{"compound": "BiIn", "space_group": "P63mc, No. 186", "method": "hybrid DFT (HSE06)", "computed VBM–CBM gap [eV]": 0.00}
{"compound": "ZnCuPtTa", "space_group": "F-43m, No. 216", "system": "(110) slab, 13.0 Å film", "method": "hybrid DFT (HSE06)", "computed VBM–CBM gap [eV]": 0.00}
{"compound": "SrN", "space_group": "C2/m, No. 12", "system": "(010) slab, 9.3 Å film", "method": "hybrid DFT (HSE06)", "computed VBM–CBM gap [eV]": 0.00}
{"compound": "Al2Ga3P4Sb", "space_group": "Cm, No. 8", "system": "(010) slab, 7.9 Å film", "method": "hybrid DFT (HSE06)", "computed VBM–CBM gap [eV]": 1.77}
{"compound": "MoV", "space_group": "Pm-3m, No. 221", "system": "(110) slab, 10.7 Å film", "method": "LDA (VWN)", "computed VBM–CBM gap [eV]": 0.00}
{"compound": "Bi4ScMg2Ba2", "space_group": "C2/m, No. 12", "system": "(001) slab, 14.4 Å film", "method": "r2SCAN+SOC", "computed VBM–CBM gap [eV]": 0.00}
{"compound": "Rb5Cl4I", "space_group": "I4/mmm, No. 139", "system": "(100) slab, 9.6 Å film", "method": "DFT-PBEsol", "computed VBM–CBM gap [eV]": 3.22}
{"compound": "SrPtAuAl5", "space_group": "Imm2", "system": "(100) surface, 4.1 Å film", "method": "r2SCAN+D3(BJ)-ATM", "computed VBM–CBM gap [eV]": 0.00}
{"compound": "SrPtTeO6", "space_group": "P312", "system": "(11-20) surface, 5.2 Å film", "method": "hybrid DFT (HSE06)", "computed VBM–CBM gap [eV]": 1.61}
{"compound": "Ir4Mn", "space_group": "I4/m, No. 87", "system": "(001) slab, 7.6 Å film", "method": "hybrid DFT (HSE06)", "remark": "not the ground state", "computed VBM–CBM gap [eV]": 0.00}
{"compound": "Bi3SeS3", "space_group": "P21/m, No. 11", "system": "(010) slab, 7.7 Å film", "method": "HSEsol", "computed VBM–CBM gap [eV]": 0.87}
{"compound": "Al3PtTiTa", "space_group": "P63mc, No. 186", "method": "BEEF-vdW", "computed VBM–CBM gap [eV]": 0.00}
{"compound": "RhRu4Sc5", "space_group": "P4/mmm, No. 123", "system": "(110) slab, 9.0 Å film", "method": "HISS", "computed VBM–CBM gap [eV]": 0.00}
{"compound": "AlB2-type Ga2Ba", "method": "hybrid DFT (HSE06)", "computed VBM–CBM gap [eV]": 0.00}
{"compound": "TlCdF2Br", "space_group": "P4mm", "system": "sheet, 1 layer", "method": "hybrid DFT (HSE06)", "computed VBM–CBM gap [eV]": 1.57}
{"compound": "Al2In3PAs4", "space_group": "Imm2, No. 44", "system": "(100) slab, 4.1 Å film", "method": "hybrid DFT (HSE06)", "computed VBM–CBM gap [eV]": 2.32}
{"compound": "Rb2VSe5", "space_group": "C2", "system": "(001) surface, 14.8 Å film", "method": "hybrid DFT (HSE06)", "remark": "not the ground state", "computed VBM–CBM gap [eV]": 0.37}
{"compound": "Al2Ga4N3AsP2", "space_group": "R3, No. 146", "method": "hybrid DFT (HSE06)", "computed VBM–CBM gap [eV]": 0.00}
{"compound": "CdS", "space_group": "P42/mnm, No. 136", "method": "DFT-PBEsol", "computed VBM–CBM gap [eV]": 1.18, "measured": "CdS (phase not stated): band gap 2.43 eV (298 K, direct, bulk value)"}
{"compound": "Al5P2As2Sb", "space_group": "R3m", "system": "(11-20) surface, 6.0 Å film", "method": "HSE12", "computed VBM–CBM gap [eV]": 0.86}
{"compound": "Ag4TiTe4", "space_group": "I-42m", "method": "hybrid DFT (HSE06)", "computed VBM–CBM gap [eV]": 1.61}
{"compound": "Zn2Si2PAs3", "space_group": "C2, No. 5", "method": "hybrid DFT (HSE06)", "computed VBM–CBM gap [eV]": 1.84}
{"compound": "Ni4PtSc5", "space_group": "P4/mmm, No. 123", "system": "(101) slab, 9.3 Å film", "method": "HISS", "computed VBM–CBM gap [eV]": 0.00}
{"compound": "Nb2LaO6", "space_group": "C2/m, No. 12", "method": "hybrid DFT (HSE06)", "computed VBM–CBM gap [eV]": 0.00}
{"compound": "HfGe2BiO8", "space_group": "I-4m2", "method": "mBEEF", "computed VBM–CBM gap [eV]": 0.00}
{"compound": "Co3ZrHf2", "space_group": "P4/mmm, No. 123", "method": "HSE12s", "computed VBM–CBM gap [eV]": 0.00}
{"compound": "GaMg2PN4", "space_group": "Pmn21, No. 31", "method": "hybrid DFT (HSE06)", "computed VBM–CBM gap [eV]": 4.06}
{"compound": "CaNiO3", "space_group": "I4/mcm", "system": "(100) surface, 7.6 Å film", "method": "hybrid DFT (HSE06)", "computed VBM–CBM gap [eV]": 0.00}
{"compound": "In2CaSr2As4", "space_group": "C2/m, No. 12", "system": "(010) slab, 8.5 Å film", "method": "HISS", "computed VBM–CBM gap [eV]": 0.36}
{"compound": "Al2CuSc3", "system": "(101)-cut slab, about 12 Å thick ({310} on the underlying cubic axes)", "method": "hybrid DFT (HSE06)", "computed VBM–CBM gap [eV]": 0.00}
{"compound": "BaNiAuP", "space_group": "P4/nmm", "system": "(101) surface, 3.7 Å film", "method": "hybrid DFT (HSE06)", "computed VBM–CBM gap [eV]": 0.71}
{"compound": "Pd2Ni3", "space_group": "R-3m", "system": "(10-11) surface, 6.8 Å film", "method": "vdW-DF2", "computed VBM–CBM gap [eV]": 0.00}